Computed values

compound & symmetry & case & method & result \\
\hline
Ti$_{3}$Nb$_{2}$ZrGe$_{2}$Si & Amm2 & biaxial ε$_{∥}$ = +1.2%, (010) plane & DFT-PBEsol & density of states within about 0.2 eV of the Fermi energy 0.351 states/eV per atom; strain-induced change in total energy 4.254 meV per atom; mean in-plane stress (negative in compression) 3.438 GPa \\
Al$_{3}$InBN$_{5}$ & R3m & - & mBJ & directionally averaged hole effective mass (harmonic mean) 0.838 mₑ \\